DFT results

At the DFT (r2SCAN) level, a (11-20) slab of In3Ga2P2As3 in R3m, rhombohedral (8.2 Å film) shows a conduction band minimum below the vacuum level of 3.83 eV.
At the PBE+D3(BJ) level, a two-dimensional structure of Sb4S3Te3 in Cm, monoclinic (2 layers) (remark: doubtful) shows a conduction band minimum below the vacuum level of 5.32 eV.
At the HSE06@PBE level, a (0 1 0) slab of GeSiN2O in Cc, monoclinic (8.4 Å film) shows a conduction band minimum below the vacuum level of 3.68 eV.
At the HSE06@PBE level, a two-dimensional structure of AgNO2 (silver nitrite) in Imm2, orthorhombic (2 layers) shows a conduction band minimum below the vacuum level of 4.91 eV.
According to HSE06@PBE, the (100) surface of ZrO2 in P42/nmc (8.9 Å film) has a conduction band minimum below the vacuum level of 1.31 eV. As measured, ZrO2 (phase not stated) has an electron affinity of 2.4 eV.
According to PW91, the (10-10) surface of Sc2AlN3 in P-3m1 (10.8 Å film) has a conduction band minimum below the vacuum level of 3.04 eV.
According to DFT (PBE), the (11-20) surface of delafossite LaCuO2 in R-3m (5.8 Å film) has a conduction band minimum below the vacuum level of 1.57 eV.
According to DFT (PBEsol), a sheet of Ba2ZrSnP2Cl2 (remark: doubtful) has a conduction band minimum below the vacuum level of 3.21 eV.
According to HSE06@PBE, a (1 1 0) slab of β-yttrium disilicate (16.1 Å film) has a conduction band minimum below the vacuum level of 1.70 eV.
At the DFT (LDA) level, a (0 1 0) slab of InGa4P5 in Cm, monoclinic (3.9 Å film) shows a conduction band minimum below the vacuum level of 3.95 eV.
At the DFT (LDA) level, the (10-10) surface of wurtzite AlN in P63mc (10.8 Å film) shows a conduction band minimum below the vacuum level of 3.33 eV. Experimentally, AlN (P63mc) has an electron affinity of 1.9 eV.
At the DFT (PBEsol) level, the (11-20) surface of SnSi3 in P3m1 (4.0 Å film, hydrogen-capped) shows a conduction band minimum below the vacuum level of 2.82 eV.
According to DFT (PBE), the (010) surface of GeSiO4 in P21/c (4.4 Å film) has a conduction band minimum below the vacuum level of 5.61 eV.
According to HSE06@PBE, a (0001) slab of α-alumina in R-3c, rhombohedral (6.6 Å film) has a conduction band minimum below the vacuum level of 1.59 eV. As measured, Al2O3 (amorphous) has an electron affinity of 3 eV.
At the hybrid DFT (HSE06) level, a (0 1 0) slab of In5NP3As in Imm2, orthorhombic (8.2 Å film) shows a conduction band minimum below the vacuum level of 4.33 eV.
According to HSE06@PBE, the (11-20) surface of GaAlN2 in P3m1 (4.7 Å film) has a conduction band minimum below the vacuum level of 3.38 eV.
At the DFT (PBE) level, the (010) surface of Al5GaSb6 in Cm (13.2 Å film) shows a conduction band minimum below the vacuum level of 4.04 eV.
According to PW91, a (1 1 0) slab of InGa2N3 in Cmc21, orthorhombic (9.9 Å film) has a conduction band minimum below the vacuum level of 4.45 eV.
According to r2SCAN+rVV10, a two-dimensional structure of SnBiSbTe4 in R3m, rhombohedral (2 layers) (remark: doubtful) has a conduction band minimum below the vacuum level of 4.26 eV.
According to r2SCAN+rVV10, a two-dimensional structure of InGaTe2 in Pm, monoclinic (2 layers) (remark: doubtful) has a conduction band minimum below the vacuum level of 4.10 eV.
At the DFT (r2SCAN) level, a (11-20) slab of MgZnO2 in R3m, rhombohedral (4.9 Å film) shows a conduction band minimum below the vacuum level of 3.24 eV.
According to DFT (LDA), a two-dimensional structure of W3S5Te in Cm, monoclinic (2 layers) (remark: doubtful) has a conduction band minimum below the vacuum level of 3.62 eV.
At the DFT (r2SCAN) level, the (110) surface of chalcopyrite MgSiAs2 in I-42d (6.3 Å film) shows a conduction band minimum below the vacuum level of 4.73 eV.
At the vdW-DF-C09 level, a neutral v_S center in a sheet of H2Al2SO3 (32-atom cell) (remark: doubtful) shows a conduction band minimum below the vacuum level of 0.97 eV.
According to PBE+D3(BJ), a (1 1 0) slab of GaP (gallium phosphide) (11.6 Å film) has a conduction band minimum below the vacuum level of 4.10 eV. In the lab, it shows an electron affinity of 3.45 eV (single crystal, (110) face, cleaved surface, approximate preliminary value, photoemission).
According to DFT (PBEsol), a two-dimensional structure of In8Te4SeS3 (remark: doubtful) has a conduction band minimum below the vacuum level of 4.24 eV.
According to RPBE, a (1 1 0) slab of antifluorite lithium sulfide in Fm-3m, cubic (8.1 Å film) has a conduction band minimum below the vacuum level of 1.22 eV.
According to DFT (PBEsol), a (11-20) slab of Cd5S4Se in R3m, rhombohedral (4.2 Å film) has a conduction band minimum below the vacuum level of 3.86 eV.
At the DFT (PBE) level, a (1 1 0) slab of chalcopyrite magnesium silicon nitride in I-42d, tetragonal (9.8 Å film) shows a conduction band minimum below the vacuum level of 2.73 eV.
According to DFT (r2SCAN), a (11-20) slab of Al2NP in P3m1, trigonal (6.9 Å film) has a conduction band minimum below the vacuum level of 3.51 eV.
At the rev-vdW-DF2 level, a sheet of CdCl2-type CoCl2 in R-3m (1 layer) shows a conduction band minimum below the vacuum level of 6.27 eV.
According to DFT (PBE), the (010) surface of GaNbO4 in Cmmm (10.0 Å film) has a conduction band minimum below the vacuum level of 5.47 eV.